Computed values

At the HISS level, interstitial H near the interface of SiO2 on relaxed Si0.75Ge0.25(001) (0.2 Å into the Si0.75Ge0.25 from interface 1, 2 Si neighbours at charge +1, 1 Si at charge -1) (remark: one site in one model; its depth differs with its charge; the same calculation in HSE06 missed its lab check) shows a transition level above valence band of Si0.75Ge0.25 (+1/-1) of 0.94 eV.